Calculated properties

With PBEsol on HSE06 geometries, we obtain for Cu substituting for Si (Cu_Si) in 4H-SiC (4H polytype, charge +1, spin 1, on the hexagonal site of Si, about C1 symmetry, nucleus: Si with 4 C at 1.88 to 1.89 Å, 1.88 Å from the atom with the most spin) a net spin within the atom's Voronoi cell of 0.010 electrons.
With DD-PBE0 on HSE06 geometries, we obtain for Au on Si's site in alpha-quartz SiO2 [P3221] (charge -2, spin 1/2, about C1 symmetry, nucleus: Au with 4 O at 1.97 to 2.38 Å, part of the defect and with the most spin) a net spin within the atom's Voronoi cell of 0.661 electrons.
With DD-PBE0 on HSE06 geometries, we obtain for interstitial Sc in diamond cubic Si [Fd-3m] (charge +2, spin 1/2, about C3v symmetry, nucleus: Si with 4 Si at 2.35 Å, 5.97 Å from the atom with the most spin, mean of 3 alike) a net spin within the atom's Voronoi cell of 0.006 electrons.
With PBEsol on HSE06 geometries, we obtain for Al substituting for Hf (Al_Hf) in monoclinic HfO2 (charge 0, spin 1/2, about C1 symmetry, nucleus: Hf with 7 O at 2.03 to 2.29 Å, 2.29 Å from the atom with the most spin) (remark: a lower, rearranged state exists) a net spin within the atom's Voronoi cell of -0.009 electrons.
Calculations on the O-Mg pair (O_N–Mg_Si) in β-Si3N4 [P6_3/m, hexagonal] (charge +1, spin 1, on the N site with 3 Si at a mean 1.74 Å, about C1 symmetry, nucleus: Si with 4 N at 1.71 to 1.74 Å, 4.12 Å from the atom with the most spin) with PBEsol on HSE06 geometries yield a net spin within the atom's Voronoi cell of 0.001 electrons.